Calculated properties

Formula  Case  Theory  Remark  Core-level Ir 4f7/2 binding energy (from the Fermi level, calibrated to one measured line) [eV]  Core-level Ir 4f7/2 binding-energy shift (relative to the substrate's own line) [eV]
0.25 ML O(fcc)/Ir(111)-(2×2)  surface Ir atom (bonded to O and 9 Ir, and to In of the adsorbate; 1.2 Å below the adsorbate-free surface's top heavy atom; one of 3 alike) beside reacted InMe3 (split into CH3In (on Ir) and 2 × CH3 (on Ir)), adsorbed at a surface density of 0.98 × 10¹⁴ per cm²  PBEsol ΔSCF on r²SCAN+rVV10 geometries  its lab check passed, but had no case like this; other products may be lower  60.66  -0.15